Simulation summary

K3TaSe6 (P1) by DFT-r2SCAN -> formation enthalpy -1.0 eV atom⁻¹
BaCoMnOS2 (P21/m), transition: Néel by r2SCAN linear response -> paramagnetic Curie temperature θ_p from linear-response theory -1060 K, magnon bandwidth from linear-response theory 93 meV, spin-wave velocity (linear response) 33.7 km s⁻¹
RbKBr (P-3m1) by r2SCAN+rVV10 -> cell volume per atom 53 Å^3/atom
CoMnSe3 (Cc) by DFT-r2SCAN -> maximum on-site magnetic moment 3.48 μ_B, volume magnetization μ_0M 0.00 T, magnitude of the spin polarisation of the Fermi-level density of states 77 %, energy of the lowest non-ferromagnetic order relative to the ferromagnetic state -81 meV per magnetic atom